First-principles data

rhombohedral RbHfZr2TaN5 (R3m) by DFT-r2SCAN -> theoretical density 8.83 g/cm3, cohesive energy E_c 6.56 eV per atom, density of states at the Fermi level 0.291 per eV per atom
trigonal TlGeS (P-3m1) by vdW-DF3-opt2 -> theoretical density 6.05 g/cm3, energy relative to competing phases 79 meV/atom